DFT results

bare Mo(110), HfCl4 adsorbed on a full inhibitor layer of butanal (bound by butanal → C4H7O* + ½ H2; 5.9 per nm²), 1.54 nm² cell, gas at 10 Pa; transition-state theory on optB88-vdW//r2SCAN+rVV10 (remark: not checked against measurements; with estimated vibrations); log10(equilibrium coverage) of the molecularly adsorbed species at 250 °C, as a fraction of sites and with reactions neglected -7.6
amorphous Si3N4 with 4.3 NH2 and 4.3 NH per nm², dicarbonyl(cyclopentadienyl)cobalt adsorbed, 1.16 nm² cell, gas at 10 Pa; transition-state theory on optB88-vdW//r2SCAN+rVV10 (remark: not checked against measurements; one patch of a glass that a learned potential made; the slab has a lower form); log10(equilibrium coverage) of the molecularly adsorbed species at 250 °C, as a fraction of sites and with reactions neglected -6.0